Task: estimate the ωB97M-V//r²SCAN+rVV10 result for tetrakis(dimethylamido)titanium adsorbed on a full inhibitor layer of bis(dimethylamino)dimethylsilane (bound by SiMe2(NMe2)2 + H* → SiC4H12N* + C2H7N; 2.1 per nm²), less one molecule per cell, on a-SiO2 (4.1 OH/nm²) (simulation cell cross-section 1.45 nm²) (remark: not checked against measurements; one patch of a glass that a learned potential made; the reference layer relaxed to a lower form; the slab has a lower form).
Answer: molecular adsorption energy (negative if bound) -0.85 eV